| formula | case | theory | remark | stable charge with the Fermi level at the VBM of InP [e] | stable charge with the Fermi level at the CBM of InP [e] |
|---|---|---|---|---|---|
| near-interfacial O vacancy in the HfO2/InP(001) heterostructure (In-terminated substrate) | 0.3 Å into the amorphous HfO2 from interface 1, the upper cation-terminated (001) face of InP against HfO2, at a site bonded to 1 Hf + 2 In | HISS | one site in one model; shallow levels aren't counted; includes a wider rearrangement of the stack; a lower structure may be missing | 2 | 0.00 |
| P vacancy near the interface of Al2O3 on InP(001) with In surface termination | 2.0 Å deep in InP, measured from interface 1 (upper cation-terminated (001) face of InP against Al2O3), 4 In neighbours | HISS | one site in one model; shallow levels aren't counted; includes a wider rearrangement of the stack; a charge may be bound only by the small cell | 3 | -1 |